Computed values

Compound  Symmetry  Theory  Near-Fermi-level density of states (DOS, window half-width ≈ 0.4 eV) [states/eV per atom]
tetragonal Ti-Ga compound Ti₅Ga₁₁  P4mm  WC  0.415
monoclinic V-Cr-W compound V₃Cr₃W₂  C2  LDA  0.732